First-principles data

With HSE12, we obtain for a neutral Pt vacancy in PtNi4 (space group I4/m) (30-atom cell) (remark: doubtful: the cells may be in different spin or electronic states, so their differences needn't come from the stated change) a density of states within about 0.4 eV of the Fermi level of 0.241 states/eV per atom, a spin polarisation near the Fermi level of -19.95 %, a net spin moment of the cell of 23.34 μB and a largest spin moment on one atom of 1.010 μB. With optPBE-vdW, we obtain for Mg2CrFeAl2O8 (space group Imm2) (remark: not the ground state) a density of states within about 0.4 eV of the Fermi level of 0.363 states/eV per atom, a spin polarisation near the Fermi level of -5.97 % and a largest spin moment on one atom of 3.820 μB. Calculations on Hf4Ta4TeSe3 (space group I4mm) with r2SCAN-L yield a density of states within about 0.4 eV of the Fermi level of 0.575 states/eV per atom. With HSE06, we obtain for a neutral Ca-on-Mg antisite (next to 2 Ca, 3 In and 5 Mg) in Ca3Mg7In4 (space group P-1) (28-atom cell) a density of states within about 0.4 eV of the Fermi level of 0.405 states/eV per atom. Calculations on Fe substituting for Ni (next to 7 Al, 1 Cu and 6 Ni) in Ni6CuAl5 (space group C2/m) (1 in 12) with r2SCAN+rVV10 yield a density of states within about 0.4 eV of the Fermi level of 0.517 states/eV per atom. Calculations on a neutral Ti-on-Mo antisite (site 1 of 4) in TiNbMo6 (space group Amm2) (32-atom cell) with r2SCAN+SOC yield a density of states within about 0.4 eV of the Fermi level of 0.703 states/eV per atom. With r²SCAN, we obtain for a neutral Ne interstitial in IrZnIn2 (space group P63/mmc) (32-atom cell) a density of states within about 0.4 eV of the Fermi level of 0.218 states/eV per atom. Calculations on Hg substituting for Ga in Ba2RuIrGa6 (space group Fm-3m) (1 in 24) with LDA yield a density of states within about 0.4 eV of the Fermi level of 0.394 states/eV per atom.